DFT results

interstitial O in a stack of amorphous Al2O3 between Mo(110) electrodes, 2.1 Å from the electrode's outer plane at interface 1, 8.9×10¹³ per cm² by PBEsol (remark: one site in one model) → Bader electron transfer from the defect to the electrode -0.54, Bader charge of the O atom -1.60 e
bare ruthenium(0001), HfCl4 adsorbed on a full inhibitor layer of butanal (bound by butanal → C4H7O* + ½ H2; 3.8 per nm²), 1.57 nm² surface unit cell by transition-state theory on optB88-vdW//r2SCAN+rVV10 (remark: not checked against measurements; it binds more strongly between the inhibitors; with estimated vibrations) → Arrhenius desorption activation energy of the intact molecule at 250 °C 0.49 eV, decadic logarithm of the molecular desorption rate constant in s⁻¹ at 150 °C 10.7, decadic logarithm of the molecular desorption rate constant in s⁻¹ at 250 °C 11.8, decadic logarithm of the molecular desorption rate constant in s⁻¹ at 350 °C 12.5
gaseous Si2F6, name: hexafluorodisilane by B2GP-PLYP-D3(BJ)//ωB97X-D3(BJ) (remark: not checked against measurements) → vertical photodetachment energy of the anion 2.28 eV
interstitial O near the interface of HfO2/SiO2 on Si(001), d = 0.6 Å into Si from interface 1, upper SiO2/Si(001) face, 2-fold Si coordination for q = 0, 2-fold for q = -2 by HSE06 (remark: one site in one model; one charge is only metastable; not converged with the cell's size; this method missed its lab check) → ε(0/-1) − E_VBM, Si 4.38 eV, thermodynamic transition level (0/-1), energy below the conduction band minimum of Si -3.25 eV, (0/-1) charge transition level above the a-SiO2 VBM 8.33 eV, trap depth below the conduction band of amorphous SiO2, 0/-1 transition -0.86 eV, (0/-1) charge transition level above the a-HfO2 VBM 7.58 eV, trap depth below the conduction band of amorphous HfO2, 0/-1 transition -2.02 eV
gas-phase reaction LaCl3(NHMe2) → LaCl3 + HNMe2 by a collision-limit estimate on PBE0-D3(BJ) (remark: not checked against measurements) → log10 of an upper bound on the high-pressure rate constant in s⁻¹ at 200 °C 3.7, log10 of an upper bound on the high-pressure rate constant in s⁻¹ at 300 °C 6.3, log10 of an upper bound on the high-pressure rate constant in s⁻¹ at 400 °C 8.1
the gas-phase reaction ReO3Et → ReO3H + C2H4 by ωB97M-V//PBE0-D3(BJ) (remark: not checked against measurements) → reaction enthalpy ΔHr at T = 298 K 136.6 kJ mol⁻¹, Gibbs free energy of reaction at 298 K and 1 bar 93 kJ mol⁻¹, Gibbs free energy of reaction at 500 K and 1 bar 63 kJ mol⁻¹, Gibbs free energy of reaction at 700 K and 1 bar 33 kJ mol⁻¹
rock salt magnesium oxide, Mn_Mg, q = +2, 3 unpaired spins, without phonon-carrier scattering by PBEsol (partly with r2SCAN force constants) + T-matrix and Boltzmann transport (remark: the same calculation in r2SCAN missed its lab check on dopants that give free carriers; the defect's scattering is probably a little low; leaves out scattering by the defect's spin or reorientation) → lattice thermal conductivity κL (300 K, 1e17 defects/cm³) 54.2 W/m-K, lattice component of the thermal conductivity at 300 K with 1 × 10¹⁸ defects per cm³ 54.1 W/m-K, 300 K lattice thermal conductivity at a defect density of 1E19 cm-3 52.8 W/m-K, κph (T = 300 K, N_def = 1 × 10²⁰ cm⁻³) 44.2 W/m-K, phonon heat conductivity for 1 × 10²¹ defects per cubic centimeter at 300 K 25.1 W/m-K
interstitial H near the interface of HfO2/SiO2 on Si0.75Ge0.25(001) strained to Si, 1.6 Å into the amorphous SiO2 from interface 4, the lower (001) face of Si0.75Ge0.25 against SiO2, bonded to 1 O at charge +1, bonded to 1 Si at charge -1, Fermi level at the VBM of Si0.75Ge0.25, against H2 molecules by HISS (remark: one site in one model; not checked against measurements) → E_form(q = +1) 0.78 eV
the reaction CH2C(CH)CH* → CHC(CH)CH* + H* on Si-terminated hexagonal MoSi2(10-11) by rev-vdW-DF2 (remark: not checked against measurements) → energy change of the surface reaction, each species adsorbed on its own 0.12 eV
the gas-phase dissociative ionization e⁻ + ZrCl2(OH) → ZrCl(OH) + Cl⁺ + 2 e⁻ by PBE0-D3(BJ)//ωB97X-D3(BJ) (remark: not checked against measurements; a ground state's spin is unsure) → thermodynamic energy threshold E_thr at 0 K 18.27 eV
diamond cubic silicon (Fd-3m), B_Si-Co_i complex, charge 0, spin 1, about C3v symmetry, nucleus: Si with 4 Si at 2.35 to 2.37 Å, 4.63 Å from the atom with the most spin, mean of 3 alike by HSE06 (remark: the isotropic part lacks core polarization) → smallest-magnitude principal value of the ²⁹Si hyperfine tensor -4.42 MHz, ²⁹Si A-tensor principal component of second-largest magnitude -4.60 MHz, largest-magnitude principal component of A(²⁹Si) -6.52 MHz
interstitial hydrogen near the interface between amorphous Al2O3 and the underlying amorphous SiO2, depth of 5.1 Å in amorphous SiO2 from interface 1, 1 O neighbor(s) in charge state +1, 1 Si neighbor(s) in charge state -1 by HSE06 (remark: one site in one model; a metastable level; its depth differs with its charge; this method missed its lab check; includes rebonding) → mass-weighted atomic displacement on charge capture or emission, ΔQ (+1/0) 12.7 amu^½ Å
AlF3 in the amorphous phase, reaction Al* + 3 F* + 2 HNMe2(g) → Al vacancy + AlF(NMe2)2(g) + 2 HF(g) at a top Al atom (originally bonded to 5 F), surface unit cell of 1.39 nm² by rev-vdW-DF2//r2SCAN+rVV10 (remark: r2SCAN+rVV10 missed its lab check on which materials etch; one site of one small amorphous model) → total reaction energy per atom removed 5.60 eV
Re_W–H_ad defect pair in a free-standing trigonal-prismatic (2H) WSe2 monolayer by r2SCAN+rVV10 + spin-orbit coupling (remark: the same atoms are lower as another defect; such values missed their lab check) → (2+/1+) level relative to the valence band maximum -0.55 eV, (2+/1+) level's depth below the conduction band minimum 1.97 eV, vacuum-referenced (+2/+1) charge transition level -5.64 eV, (1+/0) level relative to the valence band maximum 0.02 eV, (1+/0) level's depth below the conduction band minimum 1.40 eV, vacuum-referenced (+1/0) charge transition level -5.07 eV
lone Hf atom on a substrate-free pristine 1T-TiS2 single layer by rev-vdW-DF2 on r2SCAN+rVV10 geometries (remark: the same calculation in r2SCAN+rVV10 missed its lab check; a lower state that displaces an atom of the sheet isn't counted) → E_sheet + E_free atom − E_sheet+atom at the most stable site 6.78 eV
gas-phase reaction ReF6 + H2O → ReF5(OH) + HF by transition-state theory on PBE0-D3(BJ) (remark: not checked against measurements; spin-orbit coupling is treated only roughly; the barrier from the reactants' complex may be much higher) → log10 of the pseudo-first-order rate constant in s⁻¹ at 100 Pa of co-reactant and 200 °C -4.7, log10 of the pseudo-first-order rate constant in s⁻¹ at 100 Pa of co-reactant and 300 °C -3.4, log10 of the pseudo-first-order rate constant in s⁻¹ at 100 Pa of co-reactant and 400 °C -2.6